DFT results

When WRh2 (Immm) is calculated with DFT (PBEsol), the formation energy is -0.2 eV per atom.
When MgGeSe2 (P6_3mc, No. 186) is calculated with rVV10, the electron effective mass is 0.35 electron masses.